Simulation summary

Task: estimate the RPBE on rescaled r²SCAN geometries result for a free-standing 0.63 nm diameter [001] nanowire of Al-Hf compound Al₃Hf [#139] (D0₂₂ structure, 16 atoms per repeat, Al₁₂Hf₄) (remark: partly reconstructed from the ideal cut).
Answer: density of states at the Fermi level 0.355 states/(eV atom)

Q: What does G0W0@ωB97X-D3(BJ)//ωB97X-D3(BJ) give for gaseous ZnMe2(NMe3) (name: dimethyl(trimethylamine)zinc) (remark: not checked against measurements)?
A: The binding energy of occupied level 2 (counted from the highest, with levels of like energy grouped) is 9.1 eV, the binding energy of occupied level 3 (counted from the highest, with levels of like energy grouped) is 11.2 eV, the binding energy of occupied level 4 (counted from the highest, with levels of like energy grouped) is 12.5 eV, the binding energy of occupied level 5 (counted from the highest, with levels of like energy grouped) is 12.6 eV, the binding energy of occupied level 6 (counted from the highest, with levels of like energy grouped) is 12.8 eV and the binding energy of occupied level 7 (counted from the highest, with levels of like energy grouped) is 12.9 eV.